Formula	Symmetry	Method	Remark	Enthalpy of formation [eV/atom]
AlSc3	I4/mmm	PBEsol	-	-0.2
PbSnSr6NF	F-43m	LDA	doubtful: it includes the strain energy of another functional's geometry	-1.3
Pt2TiS2Se4	P3m1	vdW-DF-cx	-	-0.7
K3Cu2AgC6	C2/m	r2SCAN+D4	-	0.3
AlGa3NSb2As	Pm	r²SCAN	-	-0.2
InAgSeTe	Cc	r²SCAN	-	-0.4
Cu3SrO4	Cmmm	PBEsol	doubtful	-1.2
Al3Ni4Ru2Ge3	I4/mmm	PBEsol	-	-0.4